Simulation summary

Within r2SCAN+U, Cs₂NiO₂(O₂) [C2/c] is found to have a largest atomic moment of 0.78 μB, a magnetisation of 0.07 T and a lead of parallel spins over the best other order of -6 meV per magnetic atom.
Within r2SCAN+U, Rb2MnV2O7 [C2/m] (remark: the magnetic order is undecided) is found to have a largest atomic moment of 4.23 μB, a magnetisation of 0.29 T and a lead of parallel spins over the best other order of 0.0 meV per magnetic atom.
SrLaNiO4 [I4mm] was studied in r2SCAN (remark: the magnetic order is undecided), where its largest atomic moment equals 0.99 μB, its magnetisation equals 0.00 T, its size of the spin polarisation at Fermi level equals 0.0 % and its lead of parallel spins over the best other order equals -1 meV per magnetic atom.
Within r2SCAN, MnSnF6 [Fm-3m] is found to have a largest atomic moment of 4.22 μB, a magnetisation of 0.00 T and a lead of parallel spins over the best other order of -12.7 meV per magnetic atom.